Computed values

Task: estimate the r2SCAN+rVV10 result for Cs4Zr5O12 (space group P-3m1).
Answer: atomic volume 16.3 Å3/atom

Task: estimate the r2SCAN+rVV10 result for Sn7As18 (space group R-3m).
Answer: atomic volume 25.3 Å3/atom

Q: What does r²SCAN give for ScGa2Al3 (space group P4/mmm)?
A: The atomic volume is 16.7 Å3/atom.

Q: What does r2SCAN+rVV10 give for Sc11Te16 (space group C2/m)?
A: The atomic volume is 29.5 Å3/atom.